{"compound": "Sc2MgTiN", "space_group": "P4/mmm, #123", "method": "DFT-r2SCAN", "bulk modulus [GPa]": 111}
{"compound": "Bi2MgTiO6", "space_group": "R3", "method": "r²SCAN shifted to the HSE06 gap + spin-orbit coupling", "onset of direct absorption at 1 per μm [eV]": 3.79, "calculated onset above band gap [eV]": 0.07, "onset of direct absorption at 10 per μm [eV]": 3.87, "direct absorption at 589 nm [per μm]": 0.00, "efficiency of an ideal solar cell 0.5 μm thick by direct absorption [%]": 0.3}